DFT results

Within MACE-MPA-0 (machine-learned potential), Ca$_{2}$CdAuZn$_{4}$ (Pm) is found to have an energy of mixing ΔE$_{mix}$ (reference states: CaAuZn$_{2}$ and CaCdZn$_{2}$, both in space group Cmcm) of 9.489 meV per atom.